Simulation summary

When a defect pair of interstitial Co and a substitutional Al atom in diamond cubic Si [No. 227] (charge 0, spin 1, about C3v symmetry, nucleus: Si with 4 Si at 2.35 to 2.36 Å, 4.58 Å from the atom with the most spin, mean of 3 alike) is calculated with r²SCAN on HSE06 geometries, the Voronoi spin population of the atom is 0.009 electrons.